At the PET-MAD-S 1.6+D3(BJ) (machine-learned potential) level, Sn<sub>5</sub>S<sub>8</sub>Se<sub>2</sub> in No. 12 (remark: without LO-TO splitting) shows a top optical phonon of 343 cm-1.
According to PET-MAD-S 1.6 (machine-learned potential), Te substituting for Sb (site 2 of 2) in GaAl3P2Sb2 in Cm (1 in 12) has a substitution energy of -0.44 eV.
According to HSE06, PbGeSi<sub>7</sub>C in No. 6 (remark: doubtful: it includes the strain energy of another functional's geometry) has an energy of formation of 0.31 eV/atom.
At the HISS level, a (100)-oriented surface of Ti<sub>4</sub>CO<sub>5</sub> in No. 12 (6.1 Å thin film) (remark: doubtful: it includes the strain energy of another functional's geometry) shows a surface energy of 0.77 J/m2.
At the r²SCAN+rVV10 level, TiGeO4 in P21/c (remark: doubtful: it includes the strain energy of another functional's geometry) shows an energy of formation of -2.65 eV/atom.
At the r²SCAN level, La<sub>2</sub>NiAu<sub>2</sub> in No. 12 shows an energy of formation of -0.72 eV/atom.
According to r²SCAN, ScHf2NbCo8 in R3m has a density of states within about 0.4 eV of the Fermi level of 1.243 states/eV per atom.
According to r²SCAN, an isolated sheet of AsP has an electron affinity of 3.96 eV.
At the GGA-PBEsol level, Fe2UCSi (100) in No. 63 (film thickness 7.3 Å) shows a surface energy of 2.84 J/m2.
At the GGA-PBEsol level, Hf2CrB6 in P-31m shows a density of states within about 0.4 eV of the Fermi level of 0.268 states/eV per atom, a spin polarisation near the Fermi level of 38.64 % and a largest spin moment on one atom of 1.792 μB.
According to r²SCAN, a (10-10)-oriented surface of MgAu<sub>4</sub>CuAl<sub>2</sub> in No. 166 (6.4 Å thin film) (remark: doubtful: the cells may differ in a second way, such as a distortion that only some of them made, so their differences needn't come from the stated change) has a surface energy of 0.99 J/m2.
According to r²SCAN+rVV10, the (010) surface of LaCoN3 in C2/m (4.0 Å film) has an ionization energy of 3.13 eV.